First-principles data

Q: What does PBE give for the (110) facet of β-Y2Si2O7 (C2/m, no. 12) (d_slab = 10.8 Å)?
A: The electron affinity is 2.06 eV.

Task: estimate the r2SCAN result for the (11-20) surface of ScZnInO4 (R3m) (8.5 Å film).
Answer: electron affinity 3.17 eV

Q: What does MS2 give for a sheet of HfS2 (P63/mmc) (4 layers)?
A: The electron affinity is 6.11 eV.

Q: What does LDA give for a 2D sheet of CdPSe3 (R-3, no. 148) (layer count 1)?
A: The electron affinity is 4.36 eV.

In the lab, AlN (phase not stated) shows an electron affinity of 1.9 eV (clean surface, approximate).
Q: What does PBE give for the (110) facet of cubic AlN (F-43m, no. 216) (d_slab = 9.3 Å)?
A: The electron affinity is 3.08 eV.

Q: What does r2SCAN give for the (100) facet of ordered Sc0.6Al0.4N (C2/m, no. 12) (d_slab = 17.6 Å)?
A: The electron affinity is 2.93 eV.

Q: What does r2SCAN give for the (11-20) facet of 2H-Si0.5Ge0.5 (H-capped slab of thickness 5.8 Å)?
A: The electron affinity is 2.81 eV.

Task: estimate the r²SCAN+rVV10 result for a 2D sheet of orthorhombic PdS2 (layer count 1).
Answer: electron affinity 4.31 eV

Task: estimate the r²SCAN+D3(BJ)-ATM result for a sheet of ZrS3.
Answer: electron affinity 4.79 eV

Task: estimate the rVV10 result for a 2D sheet of BiI3-type FeCl3 (3-layer-thick film) (remark: not the ground state).
Answer: electron affinity 6.90 eV

In the lab, SnS2 (P-3m1) shows an electron affinity of 4.16 eV (single crystal, 300 K, slight surface contamination, possible band bending, XPS and IPES).
Task: estimate the HSE06 result for a sheet of 2H-SnS2 (P-3m1) (2 layers).
Answer: electron affinity 5.00 eV

Task: estimate the PBE result for the (010) facet of monoclinic CaC2-II (d_slab = 4.1 Å).
Answer: electron affinity 2.51 eV